Computed values

r²SCAN run on O8 Ru3 Ti1 [Immm, No. 71] finished: incompressibility = 255 GPa
r²SCAN run on Ba1 In2 Se5 Sr1 [Cmc2_1, No. 36] finished: computed electronic band gap = 1.51 eV
r²SCAN run on Mg2 O3 Zr1 [I-4m2, No. 119] finished: atomic volume = 10.8 A^3/atom
HSE06 run on Cl2 Cs2 I4 Pt1 [C2/m, No. 12] finished: computed electronic band gap = 1.50 eV